First-principles data

- bismuth diselenide (C2/m, #12), T = 600 K: r2SCAN+rVV10 frequency below which heat is carried in 100 nm grains (50%) 31 cm-1, frequency below which heat is carried in 100 nm grains (90%) 95 cm-1
- α-SrGe(PO4)2, T = 600 K: DFT-r2SCAN frequency below which heat is carried in 100 nm grains (50%) 81 cm-1, frequency below which heat is carried in 100 nm grains (90%) 453 cm-1
- RbCo2Se3 (Cmcm, #63), T = 300 K: DFT-r2SCAN frequency below which heat is carried in 100 nm grains (50%) 57 cm-1, frequency below which heat is carried in 100 nm grains (90%) 179 cm-1
- ordered W0.5Mo0.5Te2 (P-6m2, #187), T = 300 K: r2SCAN+rVV10 frequency below which heat is carried in 100 nm grains (50%) 62 cm-1, frequency below which heat is carried in 100 nm grains (90%) 99 cm-1
- potassium cuprate(III) (Cmcm, #63), T = 300 K: DFT-r2SCAN frequency below which heat is carried in 100 nm grains (50%) 158 cm-1, frequency below which heat is carried in 100 nm grains (90%) 346 cm-1
- PbThI6 (P-31c), at 300 K: r2SCAN+rVV10 frequency below which heat is carried in 100 nm grains (50%) 20 cm-1, frequency below which heat is carried in 100 nm grains (90%) 111 cm-1
- cristobalite-type boron phosphate, T = 600 K: DFT-r2SCAN frequency below which heat is carried in 100 nm grains (50%) 169 cm-1, frequency below which heat is carried in 100 nm grains (90%) 379 cm-1
- lead uranate (Pbcm, #57), T = 300 K: DFT-r2SCAN frequency below which heat is carried in 100 nm grains (50%) 105 cm-1, frequency below which heat is carried in 100 nm grains (90%) 407 cm-1